LAK gives V4Bi2GaAlO16 (#1) (remark: doubtful) a directional harmonic mean hole mass ⟨1/mh*⟩⁻¹ of 1.628 m_e.

DFT (PBEsol) gives HgIn2PbICl3 (Cm) a directional harmonic mean hole mass ⟨1/mh*⟩⁻¹ of 0.472 m_e and an E_mix (ref. HgIn2PbCl4 and HgIn2PbI4, both C2/m) of 4.904 meV per atom.

r²SCAN+D4 predicts that Na3Sr3Sb2Bi (#189) has a directional harmonic mean hole mass ⟨1/mh*⟩⁻¹ of 0.308 m_e.

rVV10 gives Pt2SSe2Te (#4) (remark: doubtful) a directional harmonic mean hole mass ⟨1/mh*⟩⁻¹ of 0.822 m_e.

PBEsol+D3(BJ) gives a 2D sheet of Li2TeCl6 (#162) (1-layer) a directional harmonic mean hole mass ⟨1/mh*⟩⁻¹ of 3.097 m_e.

rVV10 predicts that Ag2TeI6 (#148) has a directional harmonic mean hole mass ⟨1/mh*⟩⁻¹ of 0.896 m_e, a Hill shear modulus of 8.16 GPa, an E_VRH of 21.73 GPa, an elastic modulus C11 of 36.47 GPa, an elastic modulus C12 of 17.48 GPa and an elastic modulus C13 of 15.10 GPa.

DFT (PBEsol) gives Ta4SrBa4O15 (#164) a directional harmonic mean hole mass ⟨1/mh*⟩⁻¹ of 1.462 m_e.

DFT (PBEsol) gives WBi2O6 (#12) a directional harmonic mean hole mass ⟨1/mh*⟩⁻¹ of 1.942 m_e.